Simulation summary

Formula & Symmetry & Functional & Result \\
\hline
Tl$_{3}$CrNp$_{2}$Te$_{6}$ & C2/m & r²SCAN+rVV10 & magnetization M 0.92 μB per atom \\
Li2NiCoF6 & R3 & r²SCAN+U & μ_Ni -1.74 μB; μ_Co 2.63 μB \\
ZrTiZnIn & P4mm & r²SCAN & magnetization 0.19 T; spin polarization at the Fermi level -28 % \\
NaAg2CuF6 & P21/c & r²SCAN+U & magnetization M 0.20 μB per atom \\